DFT results

Q: What does PBEsol give for Cu2ZnGeTeSe3 in P1?
A: The E_mix (ref. Cu2ZnGeTe4 and Cu2ZnGeSe4, both I-4) is 10.91 meV/atom.